Simulation summary

Within r2SCAN+rVV10, Cd2PmF7 (P6_3/mmc) is found to have a bulk modulus of 123 GPa.
In4Zn4Pd4IrLi3 (110) (Fm-3m) was studied in r2SCAN+rVV10, where its surface energy equals 1.18 J/m2.
Within r2SCAN meta-GGA, V5NbTl2O16 (P2_1/m) is found to have an energy of formation of -2.38 eV/atom.
Within r2SCAN meta-GGA, VTaB3 (Cmcm) is found to have a bulk modulus of 304 GPa.
alpha-PbO2-type TiO2 (111) (on: cation) was studied in r2SCAN meta-GGA, where its adsorption energy of NH3 on a metal or metalloid ion equals -1.38 eV.
Within r2SCAN meta-GGA, a neutral O vacancy in CsAlO(TeO3) (Cmc21) is found to have a change of the net moment by a vacancy of 0.00 μB.
Within r2SCAN meta-GGA, Nd2O3 (R-3) (remark: 4f moments left out) is found to have a net moment of 0.00 μB/atom.
CsRu8Si6As2 (P4/mmm) was studied in r2SCAN meta-GGA, where its mean surface energy of the equilibrium shape equals 0.72 J/m², its share of the equilibrium shape on its main form of face equals 68 %, its flatness of the equilibrium shape equals 4.42, its elongation of the equilibrium shape equals 1, its sphericity of the equilibrium shape equals 0.66 and its formation energy of a 5 nm particle equals -0.443 eV per atom.
Within r2SCAN meta-GGA, SrCa(O2)2 (P4/mmm) is found to have a volume of 13.0 Å³/atom.
Ge6B7As6N7 (P-6) was studied in r2SCAN meta-GGA, where its net moment equals 0.00 μB/atom.
Within r2SCAN+rVV10, SnCdAg2Se2S2 (031) (C2) is found to have a surface energy of 0.55 J/m2.
Within r2SCAN meta-GGA, Zn2CuLuO4 (10-10) (P-3m1) is found to have an ionization energy of 4.59 eV.
Within r2SCAN meta-GGA, Ga6Zn3Ge2SiAs3P9 (Cm) is found to have a binding energy of a hydrogen-like donor of 62.6 meV, an orbital radius of a hydrogen-like donor of 9.4 Å and a static permittivity that screens a point charge of 12.1.
AgMg3Te4 (P-43m) was studied in r2SCAN meta-GGA, where its energy of formation equals -0.71 eV/atom.
Mg2SiSe4 (Pnma) was studied in r2SCAN+rVV10, where its bulk modulus equals 51 GPa.
Within HSE06 hybrid DFT, KTiO(OH)3 (P213) is found to have a volume of 14.0 Å³/atom.